Compound & Case & Method & Remark & Result \\
\hline
Si-Si bond cleavage in SiH(SiH₃)₂-SiH₃ (a cluster model of silicon) by F⁻ in aqueous solution & +1 explicit H2O, [etchant] = 1 M, associative route & ωB97M-V/SMD//B3LYP-D4 & this method missed its lab check; no saddle was found, so a constrained structure stands in for it; with so few waters the separated reactants lie too high, so the etchant seems too reactive & Gibbs energy of the first transition state relative to the separated reactants (Si-F forms, 25 °C) 20.2 kJ/mol \\
the aqueous cleavage of the Si-O bond of Si(OH)3-OSi(CH3)3 (a cluster model of a silylated oxide or low-k film) by acid hydrolysis with H3O⁺ & 3 further explicit waters, etchant at 1 mol/L, associative path & r2SCAN-D4/SMD//B3LYP-D4 & this method missed its lab check; in ωB97M-V/SMD it lies below a neighboring minimum, so is no barrier from that side; probably too high, as the hydronium must stay beside the bond & Gibbs energy of the first transition state relative to the separated reactants (Si-O forms and 2 H transfers, 25 °C) 77.0 kJ/mol \\
the aqueous cleavage of the Si-N bond of SiF3-NHSiH3 (a cluster model of silicon nitride) by water & 6 further explicit waters, in pure water, associative path & ωB97M-V/SMD//B3LYP-D4 & this method missed its lab check; in ωB97M-V/SMD it lies below a neighboring minimum, so is no barrier from that side; the vibrations don't confirm a saddle & Gibbs energy of the first transition state relative to the separated reactants (Si-O forms and H transfer, 25 °C) 25.3 kJ/mol \\
the aqueous oxidation of the Si-C bond of Si(OH)2F-CH2SiH3 (a cluster model of SiC or SiCO) by H2O2 & 3 further explicit waters, etchant at 1 mol/L, multistep oxidation & r2SCAN-D4/SMD//B3LYP-D4 & this method missed its lab check; in ωB97M-V/SMD it lies below a neighboring minimum, so is no barrier from that side & Gibbs energy of the first transition state relative to the separated reactants (Si-O forms and H transfer, 25 °C) 46.0 kJ/mol \\
Ge-Ge bond oxidation of Ge(GeH₃)₂(OH)-GeH₃ (germanium cluster model) by peracetic acid with HF in aqueous solution & 3 more explicit waters, c(etchant) = 1 mol/L, etchant preassembled, oxidation in multiple steps & ωB97M-V/C-PCM//B3LYP-D4 & this method missed its lab check; no saddle was found, so a constrained structure stands in for it & Gibbs energy of the first transition state relative to the separated reactants (Ge-O forms and H transfer, 25 °C) 72.6 kJ/mol \\
reaction of HF with Ge(SiH₃)(OH)F–SiH₃ (model compound for SiGe) that cleaves the Ge–Si linkage in aqueous solution & 3 extra explicit H2O, [etchant] = 1 M, associative pathway & r2SCAN-D4/SMD//B3LYP-D4 & this method missed its lab check; in ωB97M-V/SMD it lies below a neighboring minimum, so is no barrier from that side & Gibbs energy of the first transition state relative to the separated reactants (Ge-F forms and H transfer, 25 °C) 22.9 kJ/mol \\
the aqueous cleavage of the Hf-O bond of Hf(OH)3-OTi(OH)3 (a cluster model of doped or mixed HfO2) by H2O2 (keeping its O-O bond) & 3 further explicit waters, etchant at 1 mol/L, a path on which the metal first binds the new group & PBE0-D3(BJ)/SMD//B3LYP-D4 & this method missed its lab check; includes the metal's uptake of water; the metal may hold too few waters; forms with a further bridge, which can be much lower, were left out & Gibbs energy of the first transition state relative to the separated reactants (Hf-O forms, 25 °C) -10.4 kJ/mol; Gibbs energy of the first intermediate relative to the separated reactants (with the bond whole and a new group other than water on the metal, 25 °C) -31.3 kJ/mol; Gibbs energy of the second transition state relative to the separated reactants (H transfer, 25 °C) -25.1 kJ/mol; Gibbs energy of the second intermediate relative to the separated reactants (with the bond whole and a new group other than water on the metal, 25 °C) -41.3 kJ/mol; Gibbs energy of the third transition state relative to the separated reactants (2 H transfers, 25 °C) -8.7 kJ/mol \\
aqueous oxidation of the Si-Si bond of SiF3-SiH2BH3⁻ (a cluster model of boron-doped silicon) by H2O2 & stepwise oxidative pathway, 1 M etchant, 3 added explicit waters & PBE0-D3(BJ)/SMD//B3LYP-D4 & this method missed its lab check; in ωB97M-V/SMD it lies below a neighboring minimum, so is no barrier from that side & Gibbs energy of the first transition state relative to the separated reactants (Si-O forms and H transfer, 25 °C) 48.6 kJ/mol \\
acid hydrolysis of the Ge–O bond in Ge(OH)₃-OSiH₃ (a cluster model of SiGe oxide) with aqueous H₃O⁺ & +1 explicit H2O, [etchant] = 1 M, associative route & ωB97M-V/C-PCM//B3LYP-D4 & this method missed its lab check; in ωB97M-V/SMD it lies below a neighboring minimum, so is no barrier from that side; with so few waters the separated reactants lie too high, so the etchant seems too reactive & Gibbs energy of the first transition state relative to the separated reactants (Ge-O forms and H transfer, 25 °C) 47.9 kJ/mol; Gibbs energy of the second transition state relative to the separated reactants (H transfer, 25 °C) 41.4 kJ/mol \\
cleavage of the Si-N bond in Si(NH₂)F₂-NHSiH₃ (Si3N4 cluster model) by aqueous F⁻ in the presence of NH₄⁺ & with 3 extra water molecules treated explicitly, 1 mol L⁻¹ preassembled etchant, via an associative pathway & LC-ωPBE-D3(BJ)/SMD//B3LYP-D4 & this method missed its lab check; the vibrations don't confirm a saddle & Gibbs energy of the first transition state relative to the separated reactants (Si-F forms, 25 °C) 29.7 kJ/mol \\
HF₂⁻-induced cleavage of the Si-C bond of SiF₃-CH₂F in water (cluster model of an as-deposited or plasma-treated low-k film) & 3 extra explicit H2O, [etchant] = 1 M, associative pathway & r2SCAN-D4/SMD//B3LYP-D4 & this method missed its lab check; no saddle was found, so a constrained structure stands in for it & Gibbs energy of the first transition state relative to the separated reactants (Si-F forms and H transfer, 25 °C) 26.0 kJ/mol \\
hydrolysis of the Ge–O bond in the GeO₂ cluster model Ge(OH)₃-OGe(OH)₃ by H2O in aqueous solution & microsolvated with 1 extra H2O, in neat H2O, associative (via adduct) & ωB97M-V/SMD//B3LYP-D4 & this method missed its lab check; in ωB97M-V/SMD it lies below a neighboring minimum, so is no barrier from that side & Gibbs energy of the first transition state relative to the separated reactants (Ge-O forms, 25 °C) 28.9 kJ/mol \\
the aqueous oxidation of the Si-H bond of SiH(SiH3)F-H (a cluster model of silicon) by H2O2 & 3 further explicit waters, etchant at 1 mol/L, multistep oxidation & ωB97M-V/SMD//B3LYP-D4 & this method missed its lab check; in ωB97M-V/SMD it lies below a neighboring minimum, so is no barrier from that side & Gibbs energy of the first transition state relative to the separated reactants (Si-O forms and H transfer, 25 °C) 36.9 kJ/mol \\
the aqueous cleavage of the Si-O bond of Si(CH3)2-O in the ring Si(CH3)2O(SiH2O) (a cluster model of a low-k organosilicate) by water (helped by H3PO4) & 3 further explicit waters, etchant at 1 mol/L, associative path & ωB97M-V/C-PCM//B3LYP-D4 & this method missed its lab check; in ωB97M-V/SMD it lies below a neighboring minimum, so is no barrier from that side & Gibbs energy of the first transition state relative to the separated reactants (Si-O forms, 25 °C) 39.3 kJ/mol \\
aqueous cleavage of the Sn-O bond of Sn(CH3)(OH)2-OSn(OH)2CH3 (a cluster model of a tin-oxo resist) by acetic acid & with 3 extra explicit water molecules and 1 M etchant, route where the new group first attaches to the metal & ωB97M-V/SMD//B3LYP-D4 & this method missed its lab check; the vibrations don't confirm a saddle; includes the metal's uptake of water; the metal may hold too few waters; forms with a further bridge, which can be much lower, were left out & Gibbs energy of the first transition state relative to the separated reactants (Sn-O forms and H transfer, 25 °C) -9.8 kJ/mol \\
oxidation by aqueous peracetic acid (PAA) of the Ge–Ge bond in germanium modeled as a Ge(OH)F₂–GeH₃ cluster & stepwise oxidative pathway, 1 M etchant, 3 added explicit waters & r2SCAN-D4/SMD//B3LYP-D4 & this method missed its lab check; no saddle was found, so a constrained structure stands in for it & Gibbs energy of the first transition state relative to the separated reactants (Ge-O forms and Ge-Ge breaks, 25 °C) 41.5 kJ/mol \\
aqueous Si–H oxidation of SiH₃-H with ClO⁻ as the oxidizing agent & stepwise oxidative pathway, 1 M etchant, 3 added explicit waters & ωB97M-V/SMD//B3LYP-D4 & this method missed its lab check; no saddle was found, so a constrained structure stands in for it & Gibbs energy of the first transition state relative to the separated reactants (Si-O forms, 25 °C) 57.7 kJ/mol \\
aqueous-phase oxidation of SiF₃-SiH₃ (a model cluster for silicon) by HO₂⁻ at the Si-Si bond & stepwise oxidative pathway, 1 M etchant, 3 added explicit waters & LC-ωPBE-D3(BJ)/SMD//B3LYP-D4 & this method missed its lab check & Gibbs energy of the first transition state relative to the separated reactants (Si-O forms and 2 H transfers, 25 °C) 35.2 kJ/mol; Gibbs energy of the first intermediate relative to the separated reactants (adduct, 25 °C) -63.7 kJ/mol; Gibbs energy of the second transition state relative to the separated reactants (Si-O forms and 3 H transfers, 25 °C) 1.0 kJ/mol; Gibbs energy of the second intermediate relative to the separated reactants (adduct, 25 °C) -28.8 kJ/mol; Gibbs energy of the third intermediate relative to the separated reactants (adduct, 25 °C) -52.3 kJ/mol \\
the aqueous cleavage of the Ga-O bond of Ga(OH)2(H2O)-OSi(OH)3 (a cluster model of a silicate of Ga) by H3PO4 & 3 further explicit waters, etchant at 1 mol/L, a path on which the metal first binds the new group & PBE0-D3(BJ)/SMD//B3LYP-D4 & this method missed its lab check; in ωB97M-V/SMD it lies below a neighboring minimum, so is no barrier from that side; includes the metal's uptake of water; the metal may hold too few waters; forms with a further bridge, which can be much lower, were left out & Gibbs energy of the first transition state relative to the separated reactants (Ga-O forms and H transfer, 25 °C) -11.0 kJ/mol; Gibbs energy of the third transition state relative to the separated reactants (H transfer, 25 °C) -31.0 kJ/mol \\
reaction of H₃PO₄ with Si(OSiH₃)(OH)₂–OSiH₃ (model compound for SiO₂) that cleaves the Si–O linkage in aqueous solution & 3 extra explicit H2O, [etchant] = 1 M, associative pathway & ωB97M-V/C-PCM//B3LYP-D4 & this method missed its lab check & Gibbs energy of the first transition state relative to the separated reactants (Si-O forms and H transfer, 25 °C) 46.2 kJ/mol; Gibbs energy of the first intermediate relative to the separated reactants (adduct, 25 °C) 40.3 kJ/mol \\
hydrolysis of the Si–O bond in the SiGe cluster model SiH₂(GeH₃)-OH by H2O in aqueous solution & pure water, 3 explicit water molecules added, via the associative pathway & LC-ωPBE-D3(BJ)/SMD//B3LYP-D4 & this method missed its lab check; in ωB97M-V/SMD it lies below a neighboring minimum, so is no barrier from that side & Gibbs energy of the first transition state relative to the separated reactants (Si-O forms and 2 H transfers, 25 °C) 88.3 kJ/mol; Gibbs energy of the second transition state relative to the separated reactants (Si-O breaks and 2 H transfers, 25 °C) 87.7 kJ/mol \\